gas-phase dissociation ZrCpMe3 → ZrMe3 + Cp by r2SCAN-D4//ωB97X-D3(BJ) (remark: not checked against measurements) => bond dissociation energy at 0 K 4.20 eV
unimolecular decomposition of HNO$_{3}$(g) to HONO(g) and O(g), parent molecule: nitric acid by PBE0-D3(BJ)//ωB97X-D3(BJ) (remark: not checked against measurements) => bond dissociation energy at 0 K 3.35 eV
gas-phase dissociation InMe(NEtMe) → InMe + NEtMe by CCSD(T)//ωB97X-D3(BJ) (remark: not checked against measurements) => bond dissociation energy at 0 K 1.09 eV
gas-phase dissociation Mo(NtBu)2Me → Mo(NtBu)Me + NtBu by PBE0-D3(BJ)//ωB97X-D3(BJ) (remark: not checked against measurements; the double hybrid and the other functionals disagree) => bond dissociation energy at 0 K 4.61 eV
gas-phase dissociation Hdmap → dmap + H, parent molecule: 1-dimethylamino-2-propanol, dmap: 1-dimethylamino-2-propoxyl radical by ωB97M-V//ωB97X-D3(BJ) (remark: not checked against measurements) => bond dissociation energy at 0 K 4.43 eV
the gas-phase dissociation AlCl(OiPr) → AlCl + OiPr by PBE0-D3(BJ)//ωB97X-D3(BJ) (remark: not checked against measurements) => bond dissociation energy at 0 K 2.84 eV
gas-phase dissociation ZnMe(tBu) → ZnMe + tBu by r2SCAN-D4//ωB97X-D3(BJ) (remark: not checked against measurements) => bond dissociation energy at 0 K 2.29 eV
dissociation of gaseous SbH$_{2}$(NCO) into SbH$_{2}$ and NCO by PBE0-D3(BJ)//ωB97X-D3(BJ) (remark: not checked against measurements) => bond dissociation energy at 0 K 3.15 eV
the gas-phase dissociation PH2(NEtMe) → PH2 + NEtMe by B2GP-PLYP-D3(BJ)//ωB97X-D3(BJ) (remark: not checked against measurements) => bond dissociation energy at 0 K 2.73 eV
the gas-phase dissociation Sn(NH2) → Sn + NH2 by B2GP-PLYP-D3(BJ)//ωB97X-D3(BJ) (remark: not checked against measurements; an atom's spin-orbit lowering may be too small) => bond dissociation energy at 0 K 3.03 eV
the gas-phase dissociation C2H2 → CH + CH, parent molecule: acetylene by r2SCAN-D4//ωB97X-D3(BJ) (remark: not checked against measurements) => bond dissociation energy at 0 K 10.00 eV
the gas-phase dissociation SOBr2 → SOBr + Br by r2SCAN-D4//ωB97X-D3(BJ) (remark: not checked against measurements) => bond dissociation energy at 0 K 1.73 eV